Simulation summary

amorphous SiO2 with 4.1 OH per nm², reaction [C2H3O2]* + HfI4 → I* + [C2H3O2]HfI3 at a full inhibitor layer of acetic acid (bound by AcOH + OH* → C2H3O2* + H2O; 3.4 per nm²), less one molecule per cell,, 1.45 nm² cell, gas at 10 Pa; transition-state theory on r²SCAN+rVV10 (remark: not checked against measurements; one patch of a glass that a learned potential made; the slab has a lower form; with estimated vibrations); log10 of the prefactor of the reaction from the adsorbed state in s⁻¹ at 250 °C: 13.1; log10 of the first-order rate constant for reaction of the adsorbed species, in s⁻¹, at 250 °C: -4.0
bare Ru(0001), reaction Ru(dmbd)(CO)3 → Ru(dmbd)(CO)3* (between the inhibitors; Ru(dmbd)(CO)3 = tricarbonyl(2,3-dimethylbutadiene)ruthenium) at a full inhibitor layer of butanal (bound by butanal → C4H7O* + ½ H2; 3.8 per nm²), less one molecule per cell,, 1.57 nm² cell, gas at 10 Pa; transition-state theory on r²SCAN+rVV10 (remark: not checked against measurements; from a constrained structure, not a true saddle; the inhibitors move aside, over an unknown barrier; the top may be a constrained point on the way into the layer; with estimated vibrations); log10 of the prefactor of the reaction from the adsorbed state in s⁻¹ at 250 °C: 13.5; log10 of the first-order rate constant for reaction of the adsorbed species, in s⁻¹, at 250 °C: 0.4